Calculated properties

crystal & case & functional & remark & post-adsorption work function φ [eV] \\
\hline
adsorbate-free W (110) facet & intact adsorbed trimethyl(pyrrolidino)silane, areal coverage of 0.88 per square nanometer & r2SCAN on r2SCAN+rVV10 geometries & - & 3.38 \\
Ru(0001), with a quarter layer of O in hcp hollows (2×2) & intact adsorbed GeCl4, coverage 0.99 per nm² & r2SCAN on r2SCAN+rVV10 geometries & at best metastable, as a reacted form is lower & 4.88 \\
adsorbate-free Ir (111) facet & adsorbed product of the step MoCl4* → MoCl3* + Cl* (earlier: MoCl5 dissociates at its bond to Cl), areal coverage of 0.98 per square nanometer & r2SCAN on r2SCAN+rVV10 geometries & the product may have lower forms & 5.76 \\
bare Pt(111) & intact adsorbed SiMe3(NMe2), coverage 0.94 per nm² & r2SCAN on r2SCAN+rVV10 geometries & - & 4.22 \\